Computed values

[PBEsol (partly with r2SCAN force constants) + T-matrix and Boltzmann transport] 4H-SiC (P63mc), Ge on C's site, 4H polytype, hexagonal (h) C site, neutral, 1e20 defects/cm³, averaged over directions (remark: the same calculation in r2SCAN missed its lab check): reduction of the lattice thermal conductivity at 300 K = 60 %, added thermal resistivity at 300 K = 3.5 m K/kW
[rev-vdW-DF2] acac adsorbed on Al-terminated θ-CuAl2(001) precovered with 10.9 O per nm², 1.46 nm² cell, acac: acetylacetonate (remark: the surface itself rearranges; the layer has a lower arrangement that the search missed; may include a further rebuilding of the surface): net Bader charge on the adsorbate = -0.95 e, work function change on adsorption = -1.05 eV, highest harmonic wavenumber of the adsorbate = 3120 cm-1
[RPBE//rev-vdW-DF2] adsorbed Mo(PF3)4 on silicon-terminated MoSi2(10-11) (hexagonal polymorph) (remark: the same calculation in rev-vdW-DF2 missed its lab check): formation energy (against Mo(s), HF(g), PH3(g) and H2(g)) = -4.68 eV
[ωB97X-D3(BJ)] gaseous SbCl2⁺, singlet, cation of: antimony dichloride: Hirshfeld charge on the Sb atom = 0.91 e, Hirshfeld charge on each Cl atom = 0.04 e
[DFT-r2SCAN] elemental tantalum (Ta) (Im-3m, cubic), Ag diffusing interstitially (remark: this method missed its lab check): energy of the highest saddle above the substitutional guest = 4.60 eV
[DD-r2SCAN] monoclinic zirconium(IV) oxide (P2_1/c, monoclinic), vacancy on the O sublattice (V_O), oxygen site having 3 zirconium neighbours, mean distance 2.09 Å, excess of spin-up over spin-down worth 0 μB at charge +2 and 1 μB at charge +1 (remark: the host also self-traps holes; such values missed their lab check): vertical emission energy if radiative (hole capture at charge +1) = 2.83 eV, vertical photoionization energy (hole release from charge +2) = 5.15 eV
[RPBE//rev-vdW-DF2] CH3CH2C(O)CHCHCCH adsorbed on Mo(110) (remark: the same calculation in rev-vdW-DF2 missed its lab check): adsorption energy (negative if bound) = -4.14 eV, formation energy (against CH4(g), H2O(g) and H2(g)) = 6.69 eV
[ωB97X-D3(BJ)] gaseous AlEt2Cl⁻, doublet, anion of: chlorodiethylaluminium: Hirshfeld charge on the Al atom = 0.11 e, Hirshfeld charge on each ethyl ligand = -0.37 e, Hirshfeld charge on the Cl atom = -0.38 e, Hirshfeld spin population on the Al atom = 0.73, Hirshfeld spin population on each ethyl ligand = 0.1, Hirshfeld spin population on the Cl atom = 0.06